DFT results

Task: estimate the vdW-DF-C09 result for hexagonal Pt₂Ge (space group P6₃/mmc) (remark: doubtful: it includes the strain energy of another functional's geometry).
Answer: formation enthalpy -0.19 eV/atom

Task: estimate the PBEsol result for orthorhombic calcium titanate (space group Pnma).
Answer: formation enthalpy -3.28 eV/atom
Experiment gives CaTiO3 (Pnma) a formation enthalpy of -1660.6 kJ/mol, or -3.4422 eV/atom (298 K).

Task: estimate the AM05 result for trigonal Pd₃Pt₂Si₄ (space group P3m1) (remark: doubtful: it includes the strain energy of another functional's geometry).
Answer: formation enthalpy -0.42 eV/atom

Task: estimate the r2SCAN result for Cs2SCl2Br4 (space group I4/mmm).
Answer: formation enthalpy -1.13 eV/atom

Q: What does LDA give for NaTlIn2ICl3 (space group Pm) (remark: doubtful: it includes the strain energy of another functional's geometry)?
A: The formation enthalpy is -1.09 eV/atom.

Q: What does r²SCAN-L give for rhombohedral MgGe₂ (space group R3̄m)?
A: The formation enthalpy is -0.03 eV/atom.

Q: What does LDA give for hexagonal Ag₃Au₂Y₃ (space group P6̄2m) (remark: doubtful: it includes the strain energy of another functional's geometry)?
A: The formation enthalpy is -0.57 eV/atom.

Q: What does HSE06 give for RuPd4PtSi3 (space group Amm2)?
A: The formation enthalpy is -0.77 eV/atom.

Q: What does MACE-MPA-0+D3(BJ) (machine-learned potential) give for trigonal Hg₂TlRbSb₂ (space group P3̄m1)?
A: The formation enthalpy is -0.15 eV/atom.

Q: What does r²SCAN+rVV10 give for orthorhombic Au₄Rh (space group Immm)?
A: The formation enthalpy is 0.10 eV/atom.

Task: estimate the r2SCAN result for monoclinic AlIn₄N₃As₂ (space group Cm).
Answer: formation enthalpy -0.23 eV/atom

Task: estimate the PET-OMat-S (machine-learned potential) result for rhombohedral Cr₂Hf₅N₃ (space group R3̄m).
Answer: formation enthalpy -0.92 eV/atom

Task: estimate the r2SCAN result for Ti2Cu7 (space group Fmmm).
Answer: formation enthalpy -0.06 eV/atom

Q: What does PBEsol give for tetragonal Li₂CsAsO₄ (space group I4̄2m)?
A: The formation enthalpy is -1.73 eV/atom.

Q: What does HSE06 give for BiScCl6 (space group R-3)?
A: The formation enthalpy is -1.61 eV/atom.

Q: What does SevenNet-l3i5 (machine-learned potential) give for Mg4Au3Sn (space group R-3m)?
A: The formation enthalpy is -0.47 eV/atom.

Q: What does PBEsol give for rhombohedral AuNa₃S₂ (space group R32)?
A: The formation enthalpy is -0.69 eV/atom.

Q: What does HSE06 give for PdPtLiZn (space group I4/mmm)?
A: The formation enthalpy is -0.68 eV/atom.

Task: estimate the HSE06 result for Ga4AsBi3 (space group P-43m) (remark: doubtful: it includes the strain energy of another functional's geometry).
Answer: formation enthalpy -0.11 eV/atom

Q: What does PET-MAD-S 1.6 (machine-learned potential) give for rhombohedral MgRbK₃P₂ (space group R3m)?
A: The formation enthalpy is -0.47 eV/atom.

Q: What does HSE06 give for trigonal Zn₅MgSe₂Te₄ (space group P3m1)?
A: The formation enthalpy is -0.73 eV/atom.

Task: estimate the BLYP result for TiAu3 (space group Pm-3m) (remark: doubtful).
Answer: formation enthalpy -0.10 eV/atom

Task: estimate the LDA result for cubic Al₄CoCdO₈ (space group F4̄3m) (remark: doubtful: it includes the strain energy of another functional's geometry).
Answer: formation enthalpy -2.80 eV/atom

Task: estimate the MACE-MPA-0 (machine-learned potential) result for cubic GaCoRuTa (space group P4̄3m).
Answer: formation enthalpy -0.43 eV/atom